{"compound": "ScZr2B6", "space_group": "P6/mmm, No. 191", "method": "DFT (r2SCAN)", "3d orbital population per Sc atom (occupied states)": 1.9, "occupied Sc 3d band centre relative to EF [eV]": -2.59, "4d orbital population per Zr atom (occupied states)": 2.9, "occupied Zr 4d band centre relative to EF [eV]": -3.04, "2p orbital population per B atom (occupied states)": 2.5, "occupied B 2p band centre relative to EF [eV]": -3.97}
{"compound": "ordered Ni3Ge0.5Si0.5", "space_group": "P4/mmm, No. 123", "method": "DFT (r2SCAN)", "3d orbital population per Ni atom (occupied states)": 8.9, "occupied Ni 3d band centre relative to EF [eV]": -2.09, "4s orbital population per Ge atom (occupied states)": 1.5, "occupied Ge 4s band centre relative to EF [eV]": -9.81, "4p orbital population per Ge atom (occupied states)": 3.0, "occupied Ge 4p band centre relative to EF [eV]": -5.00}
{"compound": "CsK2(CO3)2", "space_group": "C2/m, No. 12", "method": "DFT (r2SCAN)", "5p orbital population per Cs atom (occupied states)": 6.0, "occupied Cs 5p band centre relative to EF [eV]": -7.05, "3p orbital population per K atom (occupied states)": 6.0, "occupied K 3p band centre relative to EF [eV]": -12.14, "2p orbital population per C atom (occupied states)": 1.4, "occupied C 2p band centre relative to EF [eV]": -5.91}
{"compound": "EuY3V4O16", "space_group": "C222, No. 21", "method": "DFT (r2SCAN)", "3d orbital population per V atom (occupied states)": 2.9, "band center ε_3d − E_VBM of occupied V states [eV]": -3.14, "2p orbital population per O atom (occupied states)": 4.8, "band center ε_2p − E_VBM of occupied O states [eV]": -2.07}
{"compound": "La4GeAs2Te", "space_group": "P2/m, No. 10", "method": "r²SCAN+rVV10", "5d orbital population per La atom (occupied states)": 2.0, "4f orbital population per La atom (occupied states)": 0.2, "occupied La 4f band centre relative to EF [eV]": -1.51, "4s orbital population per Ge atom (occupied states)": 1.4, "occupied Ge 4s band centre relative to EF [eV]": -7.14, "4p orbital population per Ge atom (occupied states)": 3.1}
{"compound": "FeCoNi2", "space_group": "I4/mmm, No. 139", "method": "DFT (r2SCAN)", "3d orbital population per Fe atom (occupied states)": 6.7, "occupied Fe 3d band centre relative to EF [eV]": -3.22, "3d orbital population per Co atom (occupied states)": 7.8, "occupied Co 3d band centre relative to EF [eV]": -2.59, "3d orbital population per Ni atom (occupied states)": 8.8, "occupied Ni 3d band centre relative to EF [eV]": -2.27}
{"compound": "C9H9Cl2N3O3S", "space_group": "P-1, No. 2", "method": "r²SCAN+rVV10", "2p orbital population per N atom (occupied states)": 3.5, "band center ε_2p − E_VBM of occupied N states [eV]": -5.80, "3p orbital population per S atom (occupied states)": 1.4, "band center ε_3p − E_VBM of occupied S states [eV]": -5.96, "3p orbital population per Cl atom (occupied states)": 5.0, "band center ε_3p − E_VBM of occupied Cl states [eV]": -2.97}
{"compound": "Zn3InGa2", "space_group": "C2/m, No. 12", "method": "DFT (r2SCAN)", "3d orbital population per Zn atom (occupied states)": 10, "occupied Zn 3d band centre relative to EF [eV]": -7.74, "5s orbital population per In atom (occupied states)": 1.3, "occupied In 5s band centre relative to EF [eV]": -4.95, "5p orbital population per In atom (occupied states)": 2.1, "occupied In 5p band centre relative to EF [eV]": -4.52}
{"compound": "Cr3MoSe8", "space_group": "Pm, No. 6", "method": "r²SCAN+rVV10", "3d orbital population per Cr atom (occupied states)": 5.0, "occupied Cr 3d band centre relative to EF [eV]": -2.29, "4d orbital population per Mo atom (occupied states)": 5.2, "occupied Mo 4d band centre relative to EF [eV]": -2.93, "4p orbital population per Se atom (occupied states)": 4.3, "occupied Se 4p band centre relative to EF [eV]": -3.20}
{"compound": "Sc6SnAs2Te3", "space_group": "C2/m, No. 12", "method": "DFT (r2SCAN)", "3d orbital population per Sc atom (occupied states)": 1.8, "occupied Sc 3d band centre relative to EF [eV]": -2.72, "5s orbital population per Sn atom (occupied states)": 1.4, "occupied Sn 5s band centre relative to EF [eV]": -7.66, "5p orbital population per Sn atom (occupied states)": 3.4, "occupied Sn 5p band centre relative to EF [eV]": -2.01}
{"compound": "YCu8Ag3", "space_group": "R3m", "method": "DFT (r2SCAN)", "4d orbital population per Y atom (occupied states)": 2.4, "occupied Y 4d band centre relative to EF [eV]": -2.99, "3d orbital population per Cu atom (occupied states)": 9.8, "occupied Cu 3d band centre relative to EF [eV]": -3.05, "4d orbital population per Ag atom (occupied states)": 9.8, "occupied Ag 4d band centre relative to EF [eV]": -4.97}
{"compound": "AlTa4Te8", "space_group": "F-43m, No. 216", "method": "r²SCAN+rVV10", "3p orbital population per Al atom (occupied states)": 1.8, "5d orbital population per Ta atom (occupied states)": 4.0, "occupied Ta 5d band centre relative to EF [eV]": -2.63, "5s orbital population per Te atom (occupied states)": 1.7, "occupied Te 5s band centre relative to EF [eV]": -11.89, "5p orbital population per Te atom (occupied states)": 4.3}
{"compound": "ordered Rb0.5K0.5VCl4", "space_group": "R-3, No. 148", "method": "r²SCAN+U+rVV10", "3p orbital population per Cl atom (occupied states)": 5.5, "band center ε_3p − E_VBM of occupied Cl states [eV]": -2.79}
{"compound": "Tl3Bi2SbSe6", "space_group": "C2/m, No. 12", "method": "r²SCAN+rVV10", "6s orbital population per Tl atom (occupied states)": 1.9, "band center ε_6s − E_VBM of occupied Tl states [eV]": -5.11, "6p orbital population per Tl atom (occupied states)": 1.0, "6s orbital population per Bi atom (occupied states)": 2.0, "band center ε_6s − E_VBM of occupied Bi states [eV]": -10.79, "6p orbital population per Bi atom (occupied states)": 2.3}
{"compound": "CaLaPdZn", "space_group": "F-43m, No. 216", "method": "DFT (r2SCAN)", "5d orbital population per La atom (occupied states)": 2.8, "occupied La 5d band centre relative to EF [eV]": -1.75, "4f orbital population per La atom (occupied states)": 0.2, "occupied La 4f band centre relative to EF [eV]": -1.69, "4d orbital population per Pd atom (occupied states)": 9.4, "occupied Pd 4d band centre relative to EF [eV]": -2.93}
{"compound": "Na2Sc2TcO6", "space_group": "C2/m, No. 12", "method": "DFT (r2SCAN)", "3d orbital population per Sc atom (occupied states)": 1.2, "band center ε_3d − E_VBM of occupied Sc states [eV]": -3.79, "4d orbital population per Tc atom (occupied states)": 4.8, "band center ε_4d − E_VBM of occupied Tc states [eV]": -3.22, "2p orbital population per O atom (occupied states)": 5.0, "band center ε_2p − E_VBM of occupied O states [eV]": -3.33}